Calculated properties

SevenNet-0 (machine-learned potential) run on ZnNa₂GeO₄ (C222₁) finished: lowest optical phonon at the zone centre (negative if imaginary) = 50.07 cm⁻¹